Calculations on the reaction O-H* + Hf(NMe2)4 → O-Hf(NMe2)3* + HNMe2 (Hf(NMe2)4 = tetrakis(dimethylamido)hafnium) at a full inhibitor layer of (dimethylamino)trimethylsilane (bound by SiMe3(NMe2) + H* → SiC3H9* + C2H7N; 2.5 per nm²) on amorphous HfO2 film surface with an areal OH density of 6.7/nm² (1.19 nm² surface unit cell, gas-phase pressure of 10 Pa) with transition-state theory on ωB97M-V//r²SCAN+rVV10 (remark: not checked against measurements; a surface atom is drawn up, over an unknown barrier; one patch of a glass that a learned potential made; the top may be a constrained point on the way into the layer; with estimated vibrations) yield a log10 kr (reverse reaction, kr in s⁻¹) at 250 °C of 4.3.
Calculations on the reaction Hf(NMe2)4 → C8H23HfN4* + H* (by C-H scission; Hf(NMe2)4 = tetrakis(dimethylamido)hafnium) at a full inhibitor layer of butanal (bound by butanal → C4H7O* + H*; 3.8 per nm²) on bare TiSi2(001) in the C54 phase (1.57 nm² surface unit cell, gas-phase pressure of 10 Pa) with transition-state theory on rev-vdW-DF2//r²SCAN+rVV10 (remark: not checked against measurements; a product has no bond to the surface, and might desorb; an unconfirmed saddle; the inhibitors move aside, over an unknown barrier; the slab has a lower form; with estimated vibrations) yield a log10 kr (reverse reaction, kr in s⁻¹) at 250 °C of 11.5.